- low-cristobalite SiO2(101) (single-silanol coverage: 4.9 nm⁻²), band of the O-H stretch of OH bonded to Hf (2 modes per cell) at the reacting site before the step O-Hf(NEtMe)(OH)2* + H2O → O-Hf(OH)3* + HNEtMe (earlier: Hf(NEtMe)4 binds at O-H and loses NEtMe as HNEtMe, then H2O replaces the grafted group's NEtMe with OH, releasing HNEtMe (twice)), lateral cell size 1.6 nm²: rev-vdW-DF2 mean length of the stretching bonds 0.970 Å